AgMg₃Pd₁₂ (space group P4/mmm, #123) | DFT-r2SCAN | wavelength of the reflectance dip: 510 nm | reflectivity at the dip wavelength: 58 %
Co2CuGe (space group I4/mmm) | DFT-r2SCAN | maximum local spin magnetic moment μ_spin within a sphere: 1.17 μB
CdSc2Se4 (space group Fd-3m) | r²SCAN+rVV10 | 4d orbital population per Cd atom (occupied states): 10 | Cd 4d-band center vs. VBM (occupied states): -8.18 eV | 3d orbital population per Sc atom (occupied states): 1.6 | 4p orbital population per Se atom (occupied states): 4.9 | Se 4p-band center vs. VBM (occupied states): -2.17 eV
B₃H₁₂La (space group Fm3̄c, #226) | DFT-HSE06 | calculated band gap: 6.08 eV
CoGa₂ (space group I4/mmm, #139) | DFT-r2SCAN | absorption cross section per unit volume of a small sphere in water from 400 to 700 nm: 17 μm²/μm³ | absorption cross section per unit volume of a small sphere in water from 700 to 1350 nm: 5.3 μm²/μm³
I₂La₂P (space group P3̄m1, #164) | r²SCAN+rVV10 | imaginary part of the interband dielectric function at 0.5 eV: 0.05 | imaginary part of the interband dielectric function at 0.75 eV: 0.87 | imaginary part of the interband dielectric function at 1 eV: 1.1 | imaginary part of the interband dielectric function at 1.25 eV: 0.69 | imaginary part of the interband dielectric function at 1.5 eV: 1.2 | imaginary part of the interband dielectric function at 2 eV: 2.5
C₃₀H₂₂Cl₂CuN₂O₁₂ (space group P1̄, #2) | r²SCAN+rVV10 | VB1–VB2 splitting in the spin channel of the VBM: 0.44 eV | absolute energy difference between the majority- and minority-spin VBMs: 0.08 eV
Fe₅LuP₃ (space group Pnma, #62) | DFT-r2SCAN | density of states at the Fermi level: 0.46 per eV per atom